DFT results

compound, symmetry, system, functional, remark, result
BeSiAsP, Cc, -, r²SCAN+rVV10, -, average volume per atom 18 Å3/atom
BaCuV2O7, Pnma, -, r²SCAN+U, with a line 84% as strong at 794 cm⁻¹, ν (strongest IR line) 748 1/cm
hexagonal Mn5Si3, P63/mcm, (11-22)-oriented surface, r2SCAN meta-GGA, -, surface energy 1.7 J/m²
In3AlAs4, P-43m, -, "G0W0@r²SCAN, with spin-orbit coupling where it matters, at 300 K", -, DOS mass of holes mdh from G0W0 quasiparticle bands 0.93 m_0
chalcopyrite AgGaSe2, -, (110)-oriented surface, r²SCAN+rVV10, -, IP 5.9 eV
ZnAlSbTe, Pmn21, "temperature: 300, grain: 20", r2SCAN meta-GGA, -, c-axis lattice thermal conductivity at room temperature from the Boltzmann transport equation with r2SCAN 13.72 W/(m·K)
HgCd2Se3, Cc, -, Boltzmann equation in r²SCAN+rVV10, -, "anisotropy factor κ_lat(max)/κ_lat(min) at room temperature from the BTE with the r2SCAN meta-GGA 1.21; lowest directional κL at room temperature (r2SCAN, phonon BTE) 0.67 W/(m·K); average phonon linewidth-to-frequency ratio at room temperature from the Boltzmann transport equation with r2SCAN 4.30 %; direction-averaged lattice contribution to the thermal conductivity at room temperature from Boltzmann transport theory at the r2SCAN level 0.75 W/(m·K)"
Pb2SeS, R-3m, (10-17)-oriented surface, r²SCAN+rVV10, -, surface energy 0.5 J/m²
Ca3Au, Pm-3m, -, r2SCAN meta-GGA, -, ρ_calc 4.44 g/cm^3; signed distance to the hull of all other phases (positive above) 251 meV per atom; cohesive energy of the solid 2.67 eV per atom; density of states at the Fermi level 0.57 per eV per atom
CuAs2O6, C2/m, -, r²SCAN+U, -, average volume per atom 10 Å3/atom
NaZn2GaSe4, I-42m, -, G0W0@r²SCAN (with r²SCAN's spin-orbit coupling added), -, calculated lowest direct G₀W₀ quasiparticle gap including SOC 2.71 eV; calculated minimum direct gap minus fundamental gap from G0W0 with spin-orbit coupling 0.00 eV
Bi12ScO20, I23, -, r2SCAN meta-GGA, -, "lowest of the three principal plasma energies 1.17 eV; ωp,mid/ωp,max (principal values) 1; solar absorption efficiency of a flat surface 83 %; luminous transmittance in daylight (10 nm film) 90 %; plasmonic figure of merit −ε′/ε″ at 633 nm 0.00; reflectance (633 nm) 17 %"
SrIr2P2, P3221, -, r²SCAN+rVV10, -, ρ_calc 9.63 g/cm^3; signed distance to the hull of all other phases (positive above) -96 meV per atom; cohesive energy of the solid 5.84 eV per atom
ZrSnO4, P2/c, -, HSE06 hybrid DFT, -, calculated band gap Eg 5.3 eV
HfZr2N4, Cmcm, -, HSE06 with spin-orbit coupling, -, calculated band gap Eg 0.7 eV
ZnGaAsS, R3m, -, HSE06+D3, -, calculated band gap Eg 2.0 eV